First-principles data

[r2SCAN+rVV10] pristine Si(100) with tilted dimers in a p(2×2) arrangement, reaction SiH4 → SiH3* + H*, A = 1.18 nm² per cell (remark: this method missed its lab check on barriers; a lower path may exist): transition-state energy relative to the adsorbed state = 0.25 eV, transition-state energy referenced to the reactants at infinite separation = -0.19 eV
[RPBE//r2SCAN+rVV10] alpha-cristobalite SiO2 (101) surface bearing 4.9 F per square nanometre, ligand transfer F* + AlCl(CH3)2 → Cl* + AlF(CH3)2, which hands Cl to a top Si atom (originally bonded to 3 O and 1 F), surface area of 1.63 nm² per cell (remark: r2SCAN+rVV10 missed its lab check on barriers; a higher saddle may lie on the way; the saddle covers only part of the step): intrinsic barrier from the adsorbed state = 0.90 eV, energy of the TS referenced to the separated reactants = 1.03 eV, effective barrier including desorption, defined as the largest rise from any state to a later state = 1.04 eV
[r2SCAN+rVV10] bare (110) face of tungsten, reaction C4H12NSi* + H2O → C4H13NOSi + H* at a full inhibitor layer of bis(dimethylamino)dimethylsilane (bound by SiMe2(NMe2)2 → SiC4H12N* + C2H6N*; 1.3 per nm²), A = 1.48 nm² per cell (remark: this method missed its lab check on layers' densities and losses): transition-state energy relative to the adsorbed state = 0.28 eV, transition-state energy referenced to the reactants at infinite separation = -0.08 eV, maximum activation energy from any minimum along the reaction path = 0.71 eV, reaction energy from the separated reactants to the adsorbed products = -1.02 eV, overall reaction energy, separated reactants to separated products = 0.48 eV, energy required to desorb the gaseous product = 1.50 eV
[rev-vdW-DF2//r2SCAN+rVV10] bare (111) face of copper, reaction RuO4 → RuO4* (between the inhibitors) at a full inhibitor layer of benzotriazole (bound by benzotriazole → C6H4N3* + ½ H2; 4.7 per nm²), A = 1.48 nm² per cell (remark: not checked against measurements; the adsorbed precursor is ionized, so this holds only at about one per cell; the inhibitors move aside, over an unknown barrier; the top may be a constrained point on the way into the layer): transition-state energy relative to the adsorbed state = 1.65 eV
[r2SCAN+rVV10] clean TiN(100), reaction Mo(NtBu)2(NMe2)2 → Mo(NtBu)2(NMe2)* + NMe2* (Mo(NtBu)2(NMe2)2 = bis(tert-butylimido)bis(dimethylamido)molybdenum) at a full inhibitor layer of aniline (bound by aniline → C6H6N* + ½ H2; 4.5 per nm²), A = 1.78 nm² per cell (remark: not checked against measurements; from a constrained structure, not a true saddle; its electronic state is in doubt): transition-state energy relative to the adsorbed state = 5.52 eV
[RPBE//r2SCAN+rVV10] a-Si3N4 surface model with 4.3 NH2 sites and 4.3 NH sites per nm², etch step (*N)3Si(NH2) + HF(g) + NH3(g) → (*N)3SiF + NH3(g) + NH3(g) (HF replacing NH2, with NH3 as the proton's relay), reacting Si initially has N nearest neighbors at 1.72, 1.75, 1.77 and 1.77 Å and loses its bond to the one at 1.72 Å, 1.16 nm² cell (remark: r2SCAN+rVV10 missed its lab check on barriers; a lower adsorbed state, with the proton already passed, may exist; a proton is already shared or passed in the adsorbed state; its edge-sharing tetrahedra may be unusually reactive; one patch of a glass that a learned potential made; one site of one small amorphous model; the surface is metastable, as it has a lower form): ΔE‡ relative to the adsorbed reactants = 1.22 eV
[RPBE//r2SCAN+rVV10] germanium (100) surface in the 2×1 reconstruction with one fluorine atom at each end of every dimer, etch step (*Ge)GeF3 + HF(g) → *GeH + GeF4(g) (HF breaking the last Ge-Ge back bond; once the site has reacted with 2 F2), simulation cell of 1.28 nm² (remark: r2SCAN+rVV10 missed its lab check on barriers; a higher saddle may lie on the way): ΔE‡ relative to the adsorbed reactants = 1.93 eV, ΔE‡ measured from the separated reactants = 1.77 eV
[rev-vdW-DF2//r2SCAN+rVV10] Si0.5Ge0.5(100)-(2×1) with its dimer atoms each bearing one H, etch step (*Ge)2Ge(OH)2 + H2O(g) → (*Ge)Ge(OH)3 + *GeH (H2O breaking the Ge-Ge back bond; once the site has reacted with 1 H2O), surface area of 1.22 nm² per cell (remark: r2SCAN+rVV10 missed its lab check on barriers; one random arrangement of the alloy): intrinsic barrier from the adsorbed state = 1.53 eV, energy of the TS referenced to the separated reactants = 1.06 eV, activation barrier in the reverse direction = 0.80 eV